Calculated properties

compound; space group; system; method; net spin magnetic moment per cell [μB]; max. atomic spin moment ms [μB]
Al₃GaN₄; P3m1, trigonal; neutral V_Al (site 3 of 3), 32 atoms/cell; SCAN; 2.999; 0.565